Computed values

When a surface Si atom (bonded to 3 N, and to P of the adsorbate; 0.1 Å below the adsorbate-free surface's top heavy atom) beside reacted PH3 (split into PH2 (on Si) and H (on N)) on bare β-Si3N4(0001) (coverage 0.67 per nm²) is calculated with HSE06 ΔSCF on r2SCAN+rVV10 geometries (remark: its lab check passed, but had no case like this; the surface is metastable, as it has a lower form; other products may be lower), the core-level Si 2p3/2 binding energy (from the vacuum level of the adsorbate-free surface, calibrated to one measured line) is 106.04 eV and the core-level Si 2p3/2 binding-energy shift (relative to the substrate's own line) is -0.77 eV.
We ran r2SCAN on B_Al-Nᵢ in AlN (aluminum nitride) (lowest-energy structure taken separately for each charge) (remark: not checked against measurements) and found that its relaxation volume (charge 0) is 0.3 Å³, its slope of the formation energy with tensile biaxial strain in the (001) plane (charge 0) is -63 meV/%, its slope of the formation energy with tensile strain under uniaxial stress along [100] (charge 0, minimum over orientations) is -71 meV/% and its slope of the formation energy with tensile strain under uniaxial stress along [100] (charge 0, maximum over orientations) is 75 meV/%.
We ran transition-state theory on r2SCAN+rVV10 on tricarbonyl(1,3-cyclohexadiene)ruthenium adsorbed on a full inhibitor layer of pyridine (bound by pyridine → C5H4N* + ½ H2; 4.5 per nm²), less one molecule per cell, on clean TiN(100) (cell footprint 1.78 nm²) (remark: not checked against measurements; with estimated vibrations) and found that its log10 of the rate constant of molecular desorption in s⁻¹ (150 °C) is 12.6.
When the gas-phase dissociation YCl3(NH3) → YCl2(NH3) + Cl is calculated with B2GP-PLYP-D3(BJ)//ωB97X-D3(BJ) (remark: not checked against measurements), the bond dissociation energy at 0 K is 5.71 eV.
When a Ga atom (neighbours O at 1.77, 1.78 and 1.82 Å; nearest metal Ga at 3.20 Å; 2.11 Å from the defect) at an O vacancy (charge +2; the missing O was bonded to 2 In and 1 Ga; nearest metals Ga at 2.1 Å, In at 2.4 Å, In at 2.7 Å, Ga at 3.0 Å and Ga at 3.4 Å) in amorphous InGaO_x (In/Ga = 1/2) is calculated with r2SCAN (remark: not checked against measurements; a learned potential made the glass; without the cell's charged background, about 0.2 eV higher per unit of positive charge; with the core hole its sign may differ), the initial-state Ga 1s binding-energy shift (relative to its element's mean in the defect-free film) is 1.08 eV and the initial-state Ga 1s binding-energy shift (relative to the same atom without the defect) is 1.15 eV.
We ran PBEsol on r2SCAN geometries on Tl_i in a-SiN:H ([H] = 20 at.%) (net charge +1, Fermi energy at midgap, cell average over ground-state sites) (remark: not checked against measurements; the glass is a bond-switching model; the guest binds to a flaw of the glass in some cells) and found that its solution energy (against bulk Tl) is 0.94 eV and its solution energy (against a free Tl atom) is -1.45 eV.
When a surface Zn atom (bonded to 4 O; 1.5 Å below the adsorbate-free surface's top heavy atom) beside the adsorbed product of the step O-H* + O-Mg(C5H5)* → (O)2Mg* + CpH (earlier: MgCp2 binds at O-H and loses Cp as CpH) on a-InGaZnO₄ functionalized with OH at 6.9 groups/nm² (adsorbed at a surface density of 0.86 × 10¹⁴ per cm²) is calculated with HSE06 ΔSCF on r2SCAN+rVV10 geometries (remark: its lab check passed, but had no case like this; one small patch, and a learned potential made the glass; the surface is metastable, as it has a lower form; its calibration, in a metal, may not carry over; the product may have lower forms), the core-level Zn 2p3/2 binding energy (from the vacuum level of the adsorbate-free surface, calibrated to one measured line) is 1026.05 eV.
We ran HSE06 on r2SCAN geometries on a Zn atom (bonded to 5 O at 1.97 to 2.09 Å) in amorphous In-Ga-Zn-O (In:Ga:Zn = 2:1:1) (defect-free quenched configuration #4) (remark: such values missed their lab check; a learned potential made the glass) and found that its quadrupole coupling C_Q of ⁶⁷Zn is 21.6 MHz.
When polar orthorhombic (Pca21) ZrO2 with Sr on 6.25% of the cation sites and compensating vacancies on 3.12% of the O sites ((111) film at -2% biaxial strain, one quasi-random Zr30Sr2O62 cell, single domain, axis 1 the long one and 3 along the polarization as counted from fluorite) is calculated with r2SCAN+rVV10, the clamped-ion elastic constant C33 is 427 GPa.
When MoCp2 adsorbed on Mo(321) is calculated with rev-vdW-DF2 (remark: this method missed its lab check), the formation energy (against Mo(s), CH4(g) and H2(g)) is 7.36 eV.
We ran DD-PBE0 on HSE06 geometries on interstitial Au in α-quartz SiO2 [P3221] (charge +2, spin 1/2, about C2 symmetry) and found that its net spin on all the Au atoms is 0.67 electrons, its net spin on all the O atoms is 0.34 electrons and its net spin on all the Si atoms is -0.01 electrons.
When gaseous Rh(thd)(CO) (name: carbonyl(2,2,6,6-tetramethyl-3,5-heptanedionato)rhodium) is calculated with B2GP-PLYP-D3(BJ)//ωB97X-D3(BJ) (remark: not checked against measurements), the vertical ionization energy is 7.66 eV, the adiabatic ionization energy is 7.52 eV, the vertical electron affinity is 1.40 eV, the adiabatic electron affinity is 1.83 eV and the anion vertical detachment energy is 2.63 eV.
When Pd_In in bixbyite indium oxide [#206] (lowest-energy structure taken separately for each charge) is calculated with HSE06 (remark: not checked against measurements), the relaxation volume (charge 0) is -3.7 Å³.
We ran harmonic transition-state theory on rev-vdW-DF2 on the reaction (Cp)* → cyclo[CCHCHCHCH]* + H* on Ni-terminated δ-Ni2Si(100) (axes b < a < c) (remark: this method missed its lab check on barriers) and found that its log10 of the forward rate constant in s⁻¹ (200 °C) is 2.6, its log10 of the forward rate constant in s⁻¹ (300 °C) is 4.3, its log10 of the forward rate constant in s⁻¹ (400 °C) is 5.6 and its log10 of the backward rate constant in s⁻¹ (300 °C, per site at unit coverages) is 9.8.
When a Zn atom (neighbours O at 1.89, 1.95 and 1.97 Å; nearest metal Ga at 2.55 Å; 5.38 Å from the defect) at an O vacancy holding one H (charge 0; as H on metal; the missing O was bonded to 2 Ga and 1 Zn; nearest metals Zn at 1.6 Å, Ga at 1.8 Å, Zn at 3.0 Å, Ga at 3.0 Å and Zn at 3.4 Å) in amorphous GaZnO_x (Ga/Zn = 1/2) is calculated with HSE06 on r2SCAN geometries (remark: not checked against measurements; a learned potential made the glass; the isotropic part lacks core polarization; this form is never the stable one in HSE06), the isotropic ⁶⁷Zn hyperfine coupling is 195 MHz, the principal ⁶⁷Zn hyperfine value (smallest in size) is 181 MHz, the principal ⁶⁷Zn hyperfine value (middle in size) is 184 MHz and the principal ⁶⁷Zn hyperfine value (largest in size) is 222 MHz.
When Clᵢ in Cu (copper) [#225] (most stable position, Cl coordination: 6 Cu) is calculated with r2SCAN, the Bader charge of Cl is -0.67 e and the Bader volume of Cl is 13.6 Å³.
When the gas-phase dissociation Rh(MeCp)⁻ → Rh⁻ + MeCp is calculated with ωB97M-V//ωB97X-D3(BJ) (remark: not checked against measurements; an atom's spin-orbit lowering may be too small), the dissociation energy at 0 K is 2.69 eV.
When adsorbed CH₃Cl on Rh(211) is calculated with detailed balance with unit sticking on r2SCAN+rVV10//rev-vdW-DF2 (remark: the same calculation in rev-vdW-DF2 missed its lab check on binding energies; the slab's lower magnetic state isn't used), the log10 of the desorption rate constant in s⁻¹ (200 °C) is 4.5, the log10 of the desorption rate constant in s⁻¹ (300 °C) is 6.3 and the log10 of the desorption rate constant in s⁻¹ (400 °C) is 7.5.
We ran r2SCAN + spin-orbit coupling + Boltzmann transport with a constant mean free path on B2 RuHf [#221] (r2SCAN-relaxed structure) (remark: the same calculation in r2SCAN missed its lab check) and found that its ordinary weak-field Hall coefficient at 295 K (negative if electron-like) is 4.12 ×10⁻¹⁰ m³/C.
We ran harmonic transition-state theory on RPBE//rev-vdW-DF2 on Ni(c-CCHCHCHCH)(CH₂CHCH₂)* → Ni(CH₂CHCH₂)* + c-CCHCHCHCH* on Ni(111) (remark: no saddle, and the path may rise further) and found that its log10 of the forward rate constant in s⁻¹ (200 °C) is 6.1, its log10 of the forward rate constant in s⁻¹ (300 °C) is 7.3, its log10 of the forward rate constant in s⁻¹ (400 °C) is 8.2 and its log10 of the backward rate constant in s⁻¹ (300 °C, per site at unit coverages) is 11.7.
When the initial uptake of bis(ethylcyclopentadienyl)ruthenium after the inhibitor 3-hexyne (100 Pa; a layer with a one-molecule gap in each cell wherever it stays) on bare Ru(0001) surface relative to the β-Si₃N₄(0001) surface with OH and NH densities of 6.0 and 6.0 nm⁻² (precursor partial pressure 10 Pa) is calculated with transition-state theory on rev-vdW-DF2//r2SCAN+rVV10 (no better than guessing on published processes) (remark: this method missed its lab check on sticking probabilities; first steps on ideal surfaces, not a film's selectivity; the slab has a lower form; this approach missed its lab check on selectivity; uptake on Ru(0001) is rough), the log10 of the uptake rate on Ru(0001) over that on hydroxylated Si3N4 (150 °C) is 14.9, the log10 of the uptake rate on Ru(0001) over that on hydroxylated Si3N4 (250 °C) is 10.7 and the log10 of the uptake rate on Ru(0001) over that on hydroxylated Si3N4 (350 °C) is 7.9.
When the third transition state in the aqueous cleavage of the Si-N bond of Si(OH)3-NH2 (a cluster model of silicon nitride) by F⁻ (3 further explicit waters, etchant at 1 mol/L, associative path; at this point: H transfer) is calculated with B3LYP-D4/C-PCM, the Si-N distance (bond to the leaving group) is 2.002 Å and the magnitude of the imaginary frequency is 759 cm-1.
When a free-standing (112̄0)-cut membrane of corundum-structured Al₂O₃ (R3̄c) comprising 6 cationic layers (indexed with a = 4.8 Å, b = 4.8 Å, c = 13.0 Å, coverage of 1 H₂O per 36 Å² on each surface) is calculated with r2SCAN on r2SCAN+rVV10 geometries (remark: not checked against measurements), the energy relative to the bulk α (corundum, R-3c) phase and free H2O at 0 K is 226.6 meV per cation.
We ran ωB97M-V/C-PCM//B3LYP-D4 on the aqueous cleavage of the Ti-N bond of Ti(NH2)3-NHTi(NH2)3 (a cluster model of a nitrogen-rich nitride of Ti) by water (3 further explicit waters, in pure water, hydrolysis) (remark: this method missed its lab check; the metal has fewer neighbors than in many solids, so may react far more easily than its film; the metal may hold too few waters; ωB97M-V's barriers on metals are below measured ones; forms with a further bridge, which can be much lower, were left out) and found that its Gibbs energy barrier at 25 °C (largest rise from the reactants or any minimum reached first) is 35.4 kJ/mol and its log10 of the Eyring rate per bond in s⁻¹ (25 °C, in pure water) is 6.6.
We ran HSE06 on Ca and Hf co-doped wurtzite AlN (25% and 25% of cation sites, respectively) (fully relaxed, single Al₂₄Ca₁₂Hf₁₂N₄₈ SQS) and found that its static permittivity perpendicular to c (at fixed strain) is 10.23 and its static permittivity along c (at fixed strain) is 14.26.
When the bond scission of adsorbed CH₃C(CH)CC(CH₂)CH₃ that gives CH₃C(CH)CC(CH)CH₃* and H* on ruthenium (101̄1) is calculated with harmonic transition-state theory on r2SCAN+rVV10//rev-vdW-DF2 (remark: the same calculation in rev-vdW-DF2 missed its lab check on barriers), the log10 of the forward rate constant in s⁻¹ (200 °C) is 9.6, the log10 of the forward rate constant in s⁻¹ (300 °C) is 10.3, the log10 of the forward rate constant in s⁻¹ (400 °C) is 10.8 and the log10 of the backward rate constant in s⁻¹ (300 °C, per site at unit coverages) is 5.2.
When one Nb atom on free-standing pristine monolayer 1H-MoSe2 is calculated with RPBE on r2SCAN+rVV10 geometries (remark: the same calculation in r2SCAN+rVV10 missed its lab check), the energy relative to the free atom (at the transition state for passing through) is -1.14 eV.
When LaLiGe₂ [#62] (geometry optimized at the r²SCAN level, axis convention b < a < c) is calculated with PBEsol, the ballistic conductance per area (across the (001) plane) is 0.149 ×10¹⁵ S/m², the ballistic conductance per area (across the (100) plane) is 0.159 ×10¹⁵ S/m², the ballistic conductance per area (across the (010) plane) is 0.258 ×10¹⁵ S/m², the ballistic conductance per area (across the (110) plane) is 0.243 ×10¹⁵ S/m², the ballistic conductance per area (across the (101) plane) is 0.156 ×10¹⁵ S/m² and the ballistic conductance per area (across the (011) plane) is 0.248 ×10¹⁵ S/m².
When Ir(EtCp)(chd) adsorbed on Ir(211) (chd: 1,3-cyclohexadiene) is calculated with detailed balance with unit sticking on RPBE//rev-vdW-DF2 (remark: the same calculation in rev-vdW-DF2 missed its lab check on binding energies), the log10 of the desorption rate constant in s⁻¹ (200 °C) is -1.3, the log10 of the desorption rate constant in s⁻¹ (300 °C) is 2.3 and the log10 of the desorption rate constant in s⁻¹ (400 °C) is 4.8.
When a C atom (in C4H10Ga; bonded to 2 H, C and Ga) of reacted GaEt3 (split into C4H10Ga (on W) and C2H5 (on W)) on clean W(110) (adsorbed at a surface density of 0.88 × 10¹⁴ per cm²) is calculated with r2SCAN+rVV10 (remark: other products may be lower), the shortest bond length C-H is 1.09 Å, the longest bond length C-H is 1.10 Å, the bond length C-C is 1.53 Å, the bond length C-Ga is 1.99 Å and the height above the adsorbate-free surface's top heavy atom is 3.7 Å.
When polar orthorhombic (Pca21) ZrO₂ with Mg on 3.12% of the cation sites and compensating vacancies on 1.56% of the O sites ((111) film, -2% biaxial strain, Zr₃₁MgO₆₃ SQS cell, homogeneous polarization switching via the tetragonal phase) is calculated with r2SCAN+rVV10 (remark: not checked against measurements; probably an upper bound), the switching barrier is 26.6 meV per formula unit.
When an O atom (bonded to 3 In; 2.97 Å from the defect) at an O vacancy holding two H (charge 0; as two H on metals; the missing O was bonded to 3 In and 1 Ga; nearest metals Ga at 1.8 Å, In at 2.3 Å, In at 2.7 Å, In at 2.7 Å and In at 3.4 Å) in amorphous In-Ga-Zn-O (In:Ga:Zn = 3:1:1) is calculated with HSE06 on r2SCAN geometries (remark: such values missed their lab check; a learned potential made the glass), the quadrupole coupling C_Q of ¹⁷O is 5.06 MHz.